Calculated properties

[r²SCAN] HfSe (P-6m2), (11-22)-oriented surface: E_surf = 1.6 J/m^2
[r²SCAN] TiRuGe (Ima2), neutral vacant Ti site: M_tot(with vacancy) − M_tot(pristine) = 0.00 μ_B
[r2SCAN+rVV10] YRu2 (P6_3/mmc): shear modulus = 43 GPa, elastic modulus = 121 GPa
[r²SCAN] 2H-YCuO2 (P6_3/mmc): net magnetic moment μ = 0.0 μ_B/atom
[r²SCAN] Cu9Al27As18Se17S (Pmm2), (100)-oriented surface: E_surf = 0.7 J/m^2
[r²SCAN] CdInAsTe (R3m): net magnetic moment μ = 0.0 μ_B/atom
[r2SCAN+rVV10] Ba2PrRuO6 (C2/m) (remark: 4f moments left out): net magnetic moment μ = 0.0 μ_B/atom
[optB86b-vdW] CdSb4Te7 (P-3m1): average volume per atom = 32 A^3/atom